crystal	space group	system	functional	remark	result
unsupported 8-cation-layer Hf<sub>0.5</sub>Zr<sub>0.5</sub>O<sub>2</sub> (100) slab cleaved from the tetragonal P42/nmc phase	-	indexed on a 3.6 × 3.6 × 5.2 Å cell, Hf and Zr in alternate planes, with 1 HCl taken up on each face per 37 Å² cell	r²SCAN+rVV10	not checked against measurements	mean interplanar spacing of cation planes 1 and 2 over both film surfaces, indexed from each surface inwards 1.453 Å; mean interplanar spacing of cation planes 2 and 3 over both film surfaces, indexed from each surface inwards 2.038 Å; mean interplanar spacing of cation planes 3 and 4 over both film surfaces, indexed from each surface inwards 1.645 Å; mean interplanar spacing of cation planes 4 and 5 over both film surfaces, indexed from each surface inwards 1.927 Å
reaction Cu(hfac)(cod)* → Cu(cyclo[CCH2CH2CHCHCH2CH2CH])(hfac)* + H* on Al-terminated θ-CuAl2(001) precovered with 21.9 Cu per nm²	-	1.83 nm² cell, cod: 1,5-cyclooctadiene, hfac: hexafluoroacetylacetonate	rev-vdW-DF2	the surface itself rearranges; counts from the reactant's rearranged layer; the layer is metastable	C-H separation at the saddle point for the dissociating bond 1.74 Å; transition-state imaginary-mode wavenumber with immobile slab atoms, sign dropped 928 cm^-1; net Bader charge of the adsorbate at the transition state -0.69 e; ZPE(TS) − ZPE(reactant state) -0.18 eV
monoclinic hafnium(IV) oxide	P2<sub>1</sub>/c	Ni<sub>Hf</sub>, charge -2, 2 unpaired electrons, no free-carrier scattering, 1e20 defects/cm³, 300 K, relaxation-time approximation	r²SCAN + T-matrix and Boltzmann transport	this method missed its lab check on dopants that give free carriers; the defect's scattering is probably a little low; leaves out scattering by the defect's spin or reorientation; the host's anharmonic force constants fit less well than usual	phonon frequency at 50% thermal conductivity accumulation 2.2 THz; Λ<sub>ph</sub> at 50% cumulative κ<sub>ph</sub> 39 nm
amorphous SiO2 with 4.1 OH per nm²	-	band of the bend of OH bonded to Si (mixed with the motion of the slab's own bonds; the higher in wavenumber of 2 such; one mode per cell) at the reacting site before the step O-H* + Si2Cl6 → O-Si(SiCl3)Cl2* + HCl (SiCl3 = trichlorosilyl), 1.5 nm² cell	r²SCAN+rVV10	such values missed their lab check in r2SCAN+rVV10; one small patch, and a learned potential made the glass; less sure, as it couples to atoms that were held	harmonic frequency ω 868 cm^-1
the reaction Si2H6* + Cl* → SiH3SiH2* + HCl* on Si-terminated tetragonal MoSi2(112) precovered with 8.1 Cl per nm²	-	1.24 nm² cell	rev-vdW-DF2	the layer has a lower arrangement that the search missed; the barrier may be too high, as the path starts above the reactants' lowest state; the surface itself rearranges; the layer rearranges into a higher form than its reference, and a lower one may exist; may include a further rebuilding of the surface	Si-H separation at the saddle point for the dissociating bond 1.78 Å; d<sub>TS</sub>(H-Cl), forming bond 1.62 Å; transition-state imaginary-mode wavenumber with immobile slab atoms, sign dropped 732 cm^-1; net Bader charge of the adsorbate at the transition state -0.21 e; ZPE(TS) − ZPE(reactant state) -0.10 eV
rutile titanium(IV) oxide	P4<sub>2</sub>/mnm	V<sub>Ti</sub>, net spin 1 μB at charge -1 and 0 μB at charge -2, in a metastable form at charge -2	r²SCAN	one charge is never the lowest (negative U); depends on the cell's size; the host also self-traps holes; from an extrapolated curve; such barriers missed their lab check, and real ones can be far lower	classical hole trapping barrier from configuration-coordinate potential energy curves, defect charge -2 before capture 0.03 eV; Marcus hole-capture barrier, q = -2 0.03 eV
NH<sub>2</sub> adsorbed on the (321) face of molybdenum already covered with 2.4 cyclopentadienyl ligands per square nanometer	-	1.67 nm² cell	r²SCAN+rVV10//rev-vdW-DF2	the same calculation in rev-vdW-DF2 missed its lab check on clean surfaces; the layer rearranges into a lower form than its reference	formation energy referenced to gas-phase NH<sub>3</sub> and H<sub>2</sub> -1.54 eV
defect complex of an oxygen vacancy and an added sulfur atom near the a-HfO<sub>2</sub>/a-SiO<sub>2</sub> heterointerface	-	0.3 Å into the amorphous HfO2 from interface 1	r²SCAN	one site in one model; a lower structure may be missing; includes a wider rearrangement of the stack; an unsure charge correction; not checked against measurements	sulfur binding energy (positive when bound, relative to the free atom) for E<sub>F</sub> at the top of the valence band of amorphous HfO<sub>2</sub> 2.43 eV